[rev-vdW-DF2] H transfer from EtCp* to the Ir(211) surface to form cyclo[C(CHCH3)CHCHCHCH]* and H* (remark: this method missed its lab check; the barrier may be too low, as DFT didn't follow the whole path): activation barrier from the adsorbed reactant = 0.40 eV
[DFT-r2SCAN] amorphous mixed oxide of indium, gallium and zinc in the atomic proportions 3:1:2, O atom (bonded to 3 In and 1 Zn; 3.99 Å from the defect) at an O vacancy (charge 0; the missing O was bonded to 1 In, 1 Ga and 2 Zn; nearest metals Ga at 1.7 Å, In at 1.9 Å, Zn at 2.4 Å, Zn at 2.9 Å and Zn at 2.9 Å) (remark: such values missed their lab check; a learned potential made the glass; includes a lasting rearrangement of the glass): quadrupole coupling C_Q of ¹⁷O = -1.45 MHz, field-gradient asymmetry η = 0.78
[r²SCAN+rVV10] Al/1H-MoS2 monolayer with one upper-face S monovacancy (one Al atom, no substrate), saddle-point geometry for through-sheet diffusion: height above the sheet's mid-plane = 0.16 Å, Bader charge of Al = 2.19 e, Hirshfeld moment of Al = 0.01 μB, net spin moment = 1 μB, shortest Al-S distance = 2.18 Å, shortest Al-Mo distance = 2.38 Å
[HSE06 on r²SCAN geometries] amorphous mixed oxide of indium, gallium and zinc in the atomic proportions 5:1:3, O atom (bonded to 1 In, 1 Ga and 2 Zn; 2.86 Å from the defect) at an O vacancy (charge 0; the missing O was bonded to 2 In, 1 Ga and 1 Zn; nearest metals Ga at 1.8 Å, In at 2.1 Å, In at 2.1 Å, Zn at 2.5 Å and Ga at 3.5 Å) (remark: such values missed their lab check; a learned potential made the glass): quadrupole coupling C_Q of ¹⁷O = -3.33 MHz
[one-shot HSE06 on r²SCAN+rVV10 orbitals and geometries] t-HfO2 (110) slab in vacuum (P42/nmc, 6 cation layers), indices referred to a 3.6 × 3.6 × 5.2 Å cell, 1 × (2 N substituting for 3 O) per 26 Å² surface cell on each side (remark: not checked against measurements; it may have no barrier to the lower form; only metastable): surface energy (mean of both faces, relative to the crystal and free NH3 and H2O at 0 K) = 4.5 J/m², energy relative to the bulk monoclinic (P21/c) phase and free NH3 and H2O at 0 K = 1373.2 meV per cation
[B2GP-PLYP-D3(BJ)//ωB97X-D3(BJ)] gas-phase dissociative ionization e⁻ + NiCp(OH) → Ni(OH)⁺ + Cp + 2 e⁻ (remark: not checked against measurements): thermochemical threshold energy at 0 K = 11.89 eV
[r²SCAN ΔSCF on r²SCAN+rVV10 geometries] β-Si3N4(0001) surface with 6.0 NH2 and 6.0 NH groups per nm², Hf atom (in C4H15HfN4; bonded to 3 N, and to 2 N of the surface) of the adsorbed product of the step N-Hf(NMe2)3* + N2H4 → N-Hf(NMe2)2(NHNH2)* + HNMe2 (earlier: Hf(NMe2)4 binds at N-H and loses NMe2 as HNMe2), 0.67 nm⁻² coverage (remark: not checked against measurements; the product may have lower forms; less sure for a transition metal in a compound): core-level Hf 4f7/2 binding-energy shift (relative to Hf bonded to 4 N in gaseous Hf(NMe2)4) = -1.12 eV, initial-state part of the Hf 4f7/2 shift (relative to Hf bonded to 4 N in gaseous Hf(NMe2)4) = -0.25 eV, final-state (screening) part of the Hf 4f7/2 shift (relative to Hf bonded to 4 N in gaseous Hf(NMe2)4) = -0.87 eV
[optB88-vdW//r²SCAN+rVV10] amorphous SiO2 surface with an OH density of 4.1 nm⁻², reaction O-H* + Mo(C6H6)2 → O-Mo(C6H6)(C6H6·H)* at a full inhibitor layer of bis(dimethylamino)dimethylsilane (bound by SiMe2(NMe2)2 + H* → SiC4H12N* + C2H7N; 2.1 per nm²), less one molecule per cell,, lateral cell area: 1.45 nm² (remark: not checked against measurements; a structure isn't fully relaxed; one patch of a glass that a learned potential made; the reference layer relaxed to a lower form; the slab has a lower form): reaction energy (from the separated reactants to the adsorbed products) = -0.73 eV
[rev-vdW-DF2] Co(0001), with a full layer of H in fcc hollows, band of the in-plane vibration of H bonded to three Co (the 3rd highest in wavenumber of 4 such; one mode per cell), lateral cell size 0.8 nm² (remark: not checked against measurements): infrared intensity (per cell, field normal to the surface) = 0.0 km/mol
[rev-vdW-DF2] AlH3(N(CH3)3) on Rh(111) (remark: this method missed its lab check): adsorption energy (negative if bound) = -4.02 eV, formation energy (against Al(s), CH4(g), NH3(g) and H2(g)) = -1.41 eV
[optB88-vdW//rev-vdW-DF2] SiBr3CH3(ads) on Si-terminated WSi2(112), tetragonal phase (remark: the same calculation in rev-vdW-DF2 missed its lab check on binding energies): harmonic free energy of adsorption at 10 Pa (200 °C) = 0.66 eV, harmonic free energy of adsorption at 10 Pa (300 °C) = 0.92 eV, harmonic free energy of adsorption at 10 Pa (400 °C) = 1.17 eV
[DFT-r2SCAN] hcp Os, geometry optimized at the r²SCAN level: product ρλ of resistivity and mean free path (constant mean free path, along a) = 6.52 ×10⁻¹⁶ Ω m², product ρλ of resistivity and mean free path (constant mean free path, along c) = 4.35 ×10⁻¹⁶ Ω m², product ρλ of resistivity and mean free path (constant mean free path, from the conductivity's mean over directions) = 5.59 ×10⁻¹⁶ Ω m²
[transition-state theory on rev-vdW-DF2//r²SCAN+rVV10] clean (001) surface of C54-type TiSi2, reaction HfCp2Me2 → C12H15Hf* + H* (by C-H scission; HfCp2Me2 = bis(cyclopentadienyl)dimethylhafnium), 1.57 nm² supercell, gas pressure 10 Pa (remark: this method missed its lab check on sticking probabilities; a lower, reacted state exists; the slab has a lower form): Arrhenius activation energy of the reaction from the adsorbed state (250 °C) = 0.37 eV, log10 of the rate constant of the reaction from the adsorbed state in s⁻¹ (250 °C) = 8.4, log10 of the reaction probability per collision (250 °C) = 0.0
[DFT-r2SCAN] B-Nb2O5, Na interstitial (Na_i): distance from the Na atom to its nearest neighbour, O (charge +1) = 2.05 Å, distance from the Na atom to its nearest neighbour, O (charge 0) = 2.05 Å
[HSE06 on r²SCAN geometries] In-Zn-O in the amorphous phase (In:Zn at. ratio 1:3), O atom (bonded to 3 In; to 4 In without the defect; 2.80 Å from the defect) at an O vacancy (charge +2; the missing O was bonded to 4 In; nearest metals In at 2.2 Å, In at 2.5 Å, In at 2.6 Å, In at 2.6 Å and Zn at 2.9 Å) (remark: such values missed their lab check; a learned potential made the glass): quadrupole coupling C_Q of ¹⁷O = -3.66 MHz
[DFT-PBEsol] C [Fd-3m, cubic], N on a lattice site (N_C), uncharged, spin magnetic moment 1 μB (remark: from a small supercell, whose images affect the defect strongly): distance from N to C (the 3 nearest C) = 1.47 Å, stretching force constant between N and C (the 3 nearest C) = 15.0 eV/Å², distance from N to C (the 4th nearest C) = 2.01 Å, stretching force constant between N and C (the 4th nearest C) = 7.2 eV/Å²
[transition-state theory with Eckart tunneling on r²SCAN-D4//ωB97X-D3(BJ)] homogeneous gas reaction GeH4 + GeH2 → GeH3GeH3 (bond insertion) (remark: the same calculation in ωB97M-V missed its lab check on rates; part of the path wasn't followed, so the barrier may be higher; overstated, as the saddle lies below the reactants; may be far slower at low pressure): log10 of the rate constant in cm³ molecule⁻¹ s⁻¹ (100 °C, high-pressure limit) = -9.4, log10 of the rate constant in cm³ molecule⁻¹ s⁻¹ (200 °C, high-pressure limit) = -9.4, log10 of the rate constant in cm³ molecule⁻¹ s⁻¹ (300 °C, high-pressure limit) = -9.4, log10 of the rate constant in cm³ molecule⁻¹ s⁻¹ (400 °C, high-pressure limit) = -9.4
[DFT-r2SCAN] wurtzite Al0.75Sc0.25N doped with 16.7% La on the cation sites, zero stress, single Al28Sc12La8N48 SQS, homogeneous polarization switching via the nonpolar h-BN-like phase (remark: not checked against measurements): switching barrier = 189.3 meV per formula unit, energy of the reversed state relative to the start, with the dopants left in place = -7.9 meV per formula unit, spontaneous polarization (half the charge switched along c) = 104.1 μC/cm²
[transition-state theory on rev-vdW-DF2//r²SCAN+rVV10 (no better than guessing on published processes)] bare Mo(110) versus amorphous SiO2 with 4.1 OH per nm², initial uptake of Mo(CO)6 after the inhibitor 1-octanethiol (100 Pa; a full layer wherever it stays), precursor at 10 Pa (remark: this method missed its lab check on sticking probabilities; first steps on ideal surfaces, not a film's selectivity; one patch of a glass that a learned potential made; the slab has a lower form; this approach missed its lab check on selectivity; uptake on Mo(110) is rough): log10 of the uptake rate on Mo(110) over that on SiO2 (150 °C) = -33.8, log10 of the uptake rate on Mo(110) over that on SiO2 (250 °C) = -27.9, log10 of the uptake rate on Mo(110) over that on SiO2 (350 °C) = -24.0
[scalar-relativistic Hartree-Fock] an isolated pair of neutral Mo and Ta atoms, lowest electronic state found, head-on collision, by centre-of-mass energy (remark: not checked against measurements; lacks spin-orbit coupling, which matters here): distance of closest approach (at 3 eV) = 1.933 Å, distance of closest approach (at 10 eV) = 1.633 Å, distance of closest approach (at 30 eV) = 1.399 Å, distance of closest approach (at 100 eV) = 1.156 Å
[LC-ωPBE-D3(BJ)/SMD//B3LYP-D4] aqueous-phase oxidation of the germanium–silicon bond in GeH2(SiH3)-SiH3 (a model cluster for SiGe) using H2O2 as the oxidant along with NH3, 3 additional explicit water molecules, 1 M preassociated etchant, stepwise oxidation (remark: this method missed its lab check): Gibbs energy of the reactant complex relative to the separated reactants (25 °C) = 27.9 kJ/mol, Gibbs energy of the first transition state relative to the separated reactants (Si-O forms, 25 °C) = 60.3 kJ/mol, Gibbs energy of the first intermediate relative to the separated reactants (with the bond whole, 25 °C) = 55.3 kJ/mol, Gibbs energy of the second transition state relative to the separated reactants (Ge-Si breaks, 25 °C) = 100.1 kJ/mol, Gibbs energy of the second intermediate relative to the separated reactants (with the bond broken and nothing in its place, 25 °C) = 74.8 kJ/mol, Gibbs energy of the product complex relative to the separated reactants (25 °C) = -385.5 kJ/mol
[harmonic transition-state theory on optB88-vdW//rev-vdW-DF2] the reaction CHOH* → CH* + OH* on Si-terminated MnP-type RhSi(011) (axes b < a < c) (remark: the same calculation in rev-vdW-DF2 missed its lab check on barriers): log10 of the forward rate constant in s⁻¹ (200 °C) = 7.9, log10 of the forward rate constant in s⁻¹ (300 °C) = 8.7, log10 of the forward rate constant in s⁻¹ (400 °C) = 9.3, log10 of the backward rate constant in s⁻¹ (300 °C, per site at unit coverages) = 1.0
[RPBE on r²SCAN geometries] TiC [Fm-3m, cubic], Si solute, rich conditions defined by equilibrium with the elemental solids or by vacancy formation energies falling to zero, other intermetallic or compound phases disregarded (remark: the same calculation in r2SCAN missed its lab check): equilibrium activation energy of diffusion by C vacancies, from its most stable site (Ti-rich) = 1.83 eV, equilibrium activation energy of diffusion by C vacancies, from its most stable site (C-rich) = 3.07 eV
[transition-state theory on HSE06-D3(BJ)//r²SCAN+rVV10] Cu2O(100) with a bridging OH density of 5.6 nm⁻², as a model of the native oxide on Cu, reaction O-H* + RuCpEt(CO)2 → O-Ru(C5H5)(CO)2* + C2H6 (RuCpEt(CO)2 = dicarbonyl(cyclopentadienyl)(ethyl)ruthenium), 1.43 nm² supercell, gas pressure 10 Pa (remark: r2SCAN+rVV10 missed its lab check on sticking probabilities; with estimated vibrations): log10 of the net rate per site in s⁻¹, ignoring competing reactions (150 °C) = -15.9, log10 of the net rate per site in s⁻¹, ignoring competing reactions (250 °C) = -13.2, log10 of the net rate per site in s⁻¹, ignoring competing reactions (350 °C) = -11.4, log10 of the net rate per site in s⁻¹, ignoring competing reactions (450 °C) = -10.0